r²SCAN+rVV10 run on monoclinic CuPtTe4 (space group P2/m, No. 10) finished: density = 8.77 g/cm³, energy above competing phases = 20 meV/atom, cohesive energy = 3.59 eV/atom, states at Fermi level = 0.49 per eV per atom
r²SCAN+U run on monoclinic FeIn3Ti2O10 (space group P21, No. 4) finished: density = 5.96 g/cm³, energy above competing phases = 11 meV/atom
r²SCAN+rVV10 run on orthorhombic NaSi2P3 (space group Cmc21, No. 36) finished: density = 2.30 g/cm³, cohesive energy = 3.84 eV/atom
r²SCAN+U run on monoclinic V3(P2O7)2 (space group P21/c, No. 14) finished: density = 3.35 g/cm³, energy above competing phases = 27 meV/atom, states at Fermi level = 0.48 per eV per atom
r²SCAN run on orthorhombic MgAgGa (space group Immm, No. 71) finished: density = 6.19 g/cm³, energy above competing phases = 32 meV/atom, cohesive energy = 2.60 eV/atom, states at Fermi level = 0.25 per eV per atom
optB88-vdW run on Ta2NbSe2S4 (space group Cm) finished: density = 6.57 g/cm³, energy above competing phases = 16 meV/atom, states at Fermi level = 0.89 per eV per atom
r²SCAN run on pyrochlore Ca2Nb2O7 finished: density = 4.42 g/cm³, energy above competing phases = 40 meV/atom, cohesive energy = 6.52 eV/atom [expt.: Ca2Nb2O7 (phase not stated): density = 4.39 g/cm³]
r²SCAN run on delta′-SrSiO3 finished: density = 3.98 g/cm³, energy above competing phases = 26 meV/atom, cohesive energy = 6.24 eV/atom [expt.: SrSiO3 (hexagonal SrSiO3): density = 3.65 g/cm³ (single crystal)]
r²SCAN run on monoclinic La5Os2O12 (space group C2/m, No. 12) finished: density = 7.30 g/cm³, energy above competing phases = 44 meV/atom, cohesive energy = 6.56 eV/atom
r²SCAN run on D019 Fe3Ge (space group P63/mmc) finished: density = 8.13 g/cm³, energy above competing phases = 37 meV/atom, cohesive energy = 4.51 eV/atom, states at Fermi level = 0.53 per eV per atom
r²SCAN+rVV10 run on thortveitite-type In2Ge2O7 (space group C2/m, No. 12) finished: density = 5.70 g/cm³, energy above competing phases = 41 meV/atom, cohesive energy = 4.88 eV/atom
r²SCAN run on La2GaN3 (space group C2/c) finished: density = 6.92 g/cm³, energy above competing phases = -26 meV/atom, cohesive energy = 5.43 eV/atom [expt.: La2GaN3 (phase not stated): density = 6.97 g/cm³ (167 K, calculated from X-ray cell)]
r²SCAN run on cubic Sc3TlB (space group Pm-3m, No. 221) finished: density = 5.70 g/cm³, energy above competing phases = 70 meV/atom, cohesive energy = 4.50 eV/atom, states at Fermi level = 0.77 per eV per atom
r²SCAN run on Sc3Cu4Si4 (space group Immm) finished: density = 5.08 g/cm³, energy above competing phases = -33 meV/atom, cohesive energy = 4.86 eV/atom, states at Fermi level = 0.20 per eV per atom
r²SCAN run on TbVO4 (space group I41/amd) finished: density = 5.64 g/cm³, energy above competing phases = -209 meV/atom
r²SCAN run on CuBe2GaSe4 (space group I-42m) finished: density = 5.00 g/cm³, energy above competing phases = 26 meV/atom, cohesive energy = 3.79 eV/atom
r²SCAN run on rhombohedral Mg3OsO6 (space group R-3, No. 148) finished: density = 5.52 g/cm³, energy above competing phases = 23 meV/atom, cohesive energy = 5.24 eV/atom, states at Fermi level = 0.32 per eV per atom
r²SCAN+rVV10 run on Ruddlesden-Popper Sr2TiO4 (space group I4/mmm, No. 139) finished: density = 5.06 g/cm³, energy above competing phases = -10 meV/atom, cohesive energy = 6.30 eV/atom [expt.: density = 4.7 g/cm³]
r²SCAN+rVV10 run on tetragonal AgCuZnGeTe4 (space group I-4, No. 82) finished: density = 6.00 g/cm³, energy above competing phases = 25 meV/atom, cohesive energy = 3.06 eV/atom
r²SCAN+U run on triclinic SrNb4VO12 (space group P1, No. 1) finished: density = 4.91 g/cm³, energy above competing phases = 89 meV/atom
r²SCAN run on hexagonal GaZr3N2 (space group P63/mmc, No. 194) finished: density = 6.99 g/cm³, energy above competing phases = 65 meV/atom, cohesive energy = 6.39 eV/atom, states at Fermi level = 0.46 per eV per atom
r²SCAN+U run on orthorhombic CdPt3O6 (space group Cmmm, No. 65) finished: density = 11.23 g/cm³
r²SCAN+rVV10 run on cubic ZnS finished: density = 4.18 g/cm³, energy above competing phases = -571 meV/atom, cohesive energy = 3.34 eV/atom [expt.: density = 4.09 g/cm³ (sphalerite), cohesive energy = 3.11 eV per atom (zincblende)]
r²SCAN run on HgCd2S3 (space group Cc) finished: density = 5.64 g/cm³, energy above competing phases = 15 meV/atom, cohesive energy = 2.52 eV/atom
r²SCAN run on thortveitite-type In2Si2O7 finished: density = 5.01 g/cm³, energy above competing phases = -22 meV/atom, cohesive energy = 5.60 eV/atom [expt.: density = 5112 kg/m³]
r²SCAN run on monoclinic ScSe2 (space group C2/m, No. 12) finished: density = 4.59 g/cm³, energy above competing phases = 58 meV/atom, cohesive energy = 4.61 eV/atom
r²SCAN run on skutterudite Co2Ge3S3 (space group R-3, No. 148) finished: density = 5.60 g/cm³, energy above competing phases = -72 meV/atom, cohesive energy = 4.16 eV/atom [expt.: Co2Ge3S3 (R3): density = 5.54 g/cm³ (directly measured density)]
r²SCAN+U run on LiNiAsO4 (space group Imma) finished: density = 5.03 g/cm³, energy above competing phases = 2 meV/atom
r²SCAN run on cubic PaN (space group Fm-3m, No. 225) finished: density = 13.46 g/cm³, energy above competing phases = -160 meV/atom, cohesive energy = 7.32 eV/atom, states at Fermi level = 0.55 per eV per atom
r²SCAN run on tetragonal U2RuC2 (space group I4/mmm, No. 139) finished: density = 13.40 g/cm³, energy above competing phases = -41 meV/atom, cohesive energy = 6.82 eV/atom, states at Fermi level = 0.43 per eV per atom
r²SCAN run on tetragonal Be2SnGeSb4 (space group I-4, No. 82) finished: density = 5.40 g/cm³, energy above competing phases = 14 meV/atom, cohesive energy = 3.12 eV/atom
r²SCAN run on tetragonal Ca5Ag2Bi (space group I4/mcm, No. 140) finished: density = 4.26 g/cm³, energy above competing phases = 25 meV/atom, cohesive energy = 2.80 eV/atom, states at Fermi level = 0.50 per eV per atom